DFT results

PBE0-D3(BJ) on r²SCAN+rVV10 geometries run on amorphous SiO2, one CO2 molecule, at one cell's bottleneck, in a ring of 9 Si and 9 O atoms, centred 2.4 Å from the nearest atom of the undisturbed glass, closest contact C to O 2.53 Å (remark: not checked against measurements; a learned potential made the glass) finished: barrier to permeation (highest point of the easiest path through the glass, relative to the free gas) = -0.03 eV, barrier to diffusion (highest point of the easiest path through the glass, relative to the lowest site) = 0.40 eV
rev-vdW-DF2 on r²SCAN+rVV10 geometries run on OSG network (SiCOH) of composition Si27C18O45H54 with 1.5 silicon atoms per CH3 group, one Ar atom, at the bottleneck of one simulation cell, centered 1.77 Å from the nearest atom of the unperturbed glass, shortest guest–host contact Ar···H 2.46 Å (remark: not checked against measurements; the glass is a bond-switching model; what the saddle joins is unconfirmed; the top is approximate, as no saddle converged) finished: barrier to permeation (highest point of the easiest path through the glass, relative to the free gas) = 0.26 eV, barrier to diffusion (highest point of the easiest path through the glass, relative to the lowest site) = 0.45 eV